Simulation summary

Crystal  Space group  System  Theory  Remark  Result
gas-phase ligand exchange between SiBr2(CH3)2 and Al(CH3)3 to form SiBr(CH3)3 and Al(CH3)2Br  -  -  ωB97M-V//ωB97X-D3(BJ)  -  transmission coefficient κ (Eckart tunneling, highest TS, 100 °C) 1; transmission coefficient κ (Eckart tunneling, highest TS, 200 °C) 1; transmission coefficient κ (Eckart tunneling, highest TS, 300 °C) 1; transmission coefficient κ (Eckart tunneling, highest TS, 400 °C) 1
vacant O site with H introduced at the defect near the boundary between HfO2 and (001)-oriented Ge  -  0.4 Å inside the amorphous HfO2 layer from interface 1, the top (001) Ge face  HSE  one site in one model; one charge is only metastable; the passivant doesn't stay bonded at the defect; includes a wider rearrangement of the stack; this method missed its lab check  +2/+1 trap level above the germanium valence band edge -0.08 eV; +1/0 trap level above the germanium valence band edge 1.58 eV; +1/-1 trap level above the germanium valence band edge 0.81 eV
theta-Al2O3  C2/m  Ga_Al-F_O associate, charge 0, spin 1/2, on the Al site with 4 O at a mean 1.77 Å and the O site with 3 Al at a mean 1.83 Å, about Cs symmetry, nucleus: Ga with 3 O at 1.87 to 1.89 Å, part of the defect and with the most spin  HSE  this charge is never the stable one; the isotropic part lacks core polarization  isotropic hyperfine parameter a(⁶⁹Ga) 5336 MHz; ⁶⁹Ga anisotropic hyperfine parameter b (A∥ = a + 2b) 68.0 MHz
a-In-Ga-O (cation ratio In:Ga = 3:1)  -  Ga atom (bonded to 4 O; 3.90 Å from the defect) at an O vacancy holding two H (charge +2; as one H on metal and a hydroxyl; the missing O was bonded to 3 In and 1 Ga; nearest metals In at 2.1 Å, Ga at 2.2 Å, In at 2.2 Å, In at 2.5 Å and In at 3.4 Å)  LAK on r2SCAN geometries  such values missed their lab check; a learned potential made the glass  ⁷¹Ga quadrupolar coupling constant C_Q -15.7 MHz